First-principles data

At the HSE06 on r2SCAN geometries level, an O atom (bonded to 1 Ga and 3 Zn; 3.88 Å from the defect) at an O vacancy holding one H (charge +1; as H on metal; the missing O was bonded to 1 In, 1 Ga and 2 Zn; nearest metals Ga at 1.9 Å, Zn at 2.0 Å, In at 2.1 Å, Zn at 2.6 Å and Ga at 3.5 Å) in amorphous InGaZnO4 (cooled at 270 K/ps) (remark: such values missed their lab check; a learned potential made the glass; the sign means little, as η is near 1) shows a quadrupole coupling C_Q of ¹⁷O of 2.82 MHz.